Computed values

La on Zr's site next to interstitial H in monoclinic ZrO2 (P21/c) (charge -2, C1 symmetry, local vibrational mode: the 3rd highest of 3) was studied in DFT-r2SCAN, where its harmonic isotopic shift on replacing ¹⁶O with ¹⁸O at a site 2.32 Å from the defect's H equals -3.2 1/cm. the gas-phase dissociative electron attachment e⁻ + GaMe2(dmae) → GaMe(dmae) + CH3⁻ (dmae: 2-dimethylaminoethoxo) was studied in ωB97M-V//ωB97X-D3(BJ) (remark: not checked against measurements), where its reaction threshold energy from thermochemistry at 0 K equals 3.27 eV. LaIrIn5 (P4/mmm) (r2SCAN structure) was studied in LAK, where its Fermi velocity averaged over the Fermi surface equals 8.34 ×10⁵ m/s. HF₂⁻ attack on a GeH(OH)₂-SiH₃ cluster representing SiGe with Ge–Si bond rupture in aqueous medium (3 further explicit waters, etchant at 1 mol/L, an alternative to the lowest path found, associative path) was studied in LC-ωPBE-D3(BJ)/SMD//B3LYP-D4 (remark: this method missed its lab check; ωB97M-V's barriers for Ge and SiGe are far above those from measured etch rates), where its free energy of activation ΔG_act (25 °C, max. rise from reactants or any prior minimum) equals 161.0 kJ/mol.